formula; space group; system; method; remark; result; measured
PdPtSe2; Pmmm; -; DFT-r2SCAN; -; volume 22 Å³ per atom; -
SiTeSe; C2/m, #12; -; r2SCAN+rVV10 with independent particles and HSE06's gap, where absorption reaches 1 per μm; by direct transitions alone, 0.66 eV above the indirect gap; absorption onset (α = 1 μm⁻¹) 2.16 eV; -
NaI; P63/mmc; -; DFT-r2SCAN; -; "ρ 3.03 g/cm³; E_compound − E_competing phases 52 meV per atom; cohesive energy (E_coh) 2.60 eV per atom"; NaI (Fm-3m): density = 3.67 g/cm³ (undoped), cohesive energy = 120.8 kcal/mol (298 K)
Bi2SbTe3; P-3m1; -; DFT-r2SCAN; -; volume 35 Å³ per atom; -
Ca₃InO; Pm3̄m, #221; -; DFT-r2SCAN; -; "maximum local magnetic moment 0.11 Bohr magnetons; magnetisation μ_0M 0.03 T; absolute spin polarisation at the Fermi level 9 %; E(lowest non-FM order) − E(FM) 8 meV per magnetic atom"; -
Sc₈Co₇Rh; Pm3̄m, #221; (211)-oriented surface, spin-unpolarized; DFT (LDA); -; surface energy σ 2.2 J/m^2; -
ScW2C3; P-6m2; -; DFT-PBEsol; -; "modulus of rigidity 207 GPa; E-modulus 508 GPa"; -
Cs₂KBiF₆; Fm3̄m, #225; (100)-oriented surface; r2SCAN+rVV10; -; surface energy σ 0.3 J/m^2; -
Ba2PbBiO6; R-3; -; r2SCAN+rVV10, from the optical spectrum; -; plasma frequency ω_p of the free electrons 3.45 eV; -
CsBaVSe₄; Pnma, #62; -; DFT-HSE06; -; calculated E_g 2.1 eV; -
LiHoMgWN4; Pc; -; DFT-r2SCAN; -; "modulus of rigidity 34 GPa; E-modulus 92 GPa"; -
BiSe; I4/mmm, #139; -; rev-vdW-DF2; -; "ρ 7.88 g/cm³; density of states at the Fermi level 0.209 per eV per atom"; BiSe (nevskite, P-3m1): density = 8.31 g/cm³
LuRh₂In; Fm3̄m, #225; -; DFT-r2SCAN; -; bulk modulus B_0 154 GPa; -
KGaTe₂; I4/mcm, #140; -; r2SCAN+rVV10; -; volume 31 Å³ per atom; -
SmPd4Au5; P4/m; -; DFT-r2SCAN; 4f moments left out; magnetic moment 0.0 Bohr magnetons per atom; -
NiGeO3; R-3; -; r2SCAN+U; -; "maximum local magnetic moment 1.70 Bohr magnetons; magnetisation μ_0M 0.00 T; E(lowest non-FM order) − E(FM) -3 meV per magnetic atom"; -
InSnBi; P63/mmc; (10-10) surface; r2SCAN+rVV10; -; surface energy σ 0.5 J/m^2; -
NaSnS₂; Fd3̄m, #227; start: r²SCAN; G0W0 from r2SCAN; -; "quasiparticle renormalization factor Z at E_F from G₀W₀ on top of r²SCAN 0.64; G0W0 band narrowing at the Fermi level (r2SCAN starting point) -1 %; occupied band width W_occ (G0W0 starting from r²SCAN) 1.11 eV"; -
ZrVSn; I4/mmm, #139; -; DFT-r2SCAN; -; E_f -0.4 eV per atom; -
InMoO₃; R3̄, #148; -; DFT-HSE06; -; E_f -1.6 eV per atom; -
PdPtS2; Pmna; temperature: 300; Boltzmann equation in r2SCAN; -; "Tr(κ_L)/3 (r2SCAN, T = 300 K) 40.9 W/m·K; κ_lat along the lowest-conductivity axis (T = 300 K, BTE, r²SCAN) 39.59 W/m·K; ratio of largest to smallest principal lattice thermal conductivity at room temperature from the phonon Boltzmann equation at the r²SCAN level 1.09; average relative linewidth ⟨Γ/ω⟩ at room temperature from the r2SCAN phonon Boltzmann equation 0.30 %; coherence fraction κ_C/(κ_P + κ_C) at room temperature from r2SCAN BTE calculations 0.00 %"; -
Ba₂NiO₄; I4/mmm, #139; -; r2SCAN, from the optical spectrum; -; plasma frequency ω_p of the free electrons 2.53 eV; -
CrVO₂(OH)₂; P2₁/c, #14; -; r2SCAN+rVV10; -; "maximum local magnetic moment 2.39 Bohr magnetons; magnetisation μ_0M 0.19 T; E(lowest non-FM order) − E(FM) -19 meV per magnetic atom"; -
Be₃MoN₄; Pmn2₁, #31; -; DFT-HSE06; -; "calculated minimum direct band gap 3.78 eV; calculated band-gap energy (incl. SOC) 3.58 eV"; -
CsKTi₄V₆O₂₄; R3̄, #148; -; r2SCAN+U; -; volume 15 Å³ per atom; -
AgNiCoO4; P21; -; DFT-r2SCAN; -; calculated minimum direct band gap 0.64 eV; -
BaTa₂Se₃S; Pbcm, #57; temperature: 300; Boltzmann equation in PET-MAD, on a structure that the potential relaxed and DFT didn't; -; "mean LTC at room temperature (phonon Boltzmann equation, machine-learned force field) 3.66 W/m·K; lattice thermal conductivity along the most conductive direction at room temperature from the Boltzmann transport equation with a machine-learned potential 5.11 W/m·K; Boltzmann-transport lattice thermal conductivity κ_l along the poorest-conducting direction at room temperature from a machine-learned force field 2.15 W/m·K; max/min LTC anisotropy at room temperature (MLIP-BTE) 2.37; isotropic average of κ_l at room temperature in the absence of isotopic disorder (MLFF-based Boltzmann transport calculation) 3.72 W/m·K; avg. phonon linewidth/frequency (300 K, BTE, ML potential) 0.84 %"; -
SrCaHgSn; P4/nmm, #129; -; DFT-r2SCAN; -; "ρ 6.17 g/cm³; cohesive energy (E_coh) 2.64 eV per atom"; -
NSOF₇; P1, #1; -; the Bethe-Salpeter equation for an X-ray absorption spectrum (on r2SCAN's bands); -; N K-edge XANES first-peak cross section (BSE) 8.15 Mb; -
Ag₂HfTiO₂(AsO₄)₂; Pna2₁, #33; (011)-oriented surface; r2SCAN+rVV10; may be polar; surface energy σ 1.1 J/m^2; -
K₂Na₂ScIn₃O₈; R3̄m, #166; -; DFT-r2SCAN; -; "modulus of rigidity 61 GPa; E-modulus 153 GPa"; -
CoNi3Be4; Im-3m; (110) surface, no spin; DFT-r2SCAN; -; surface energy σ 2.9 J/m^2; -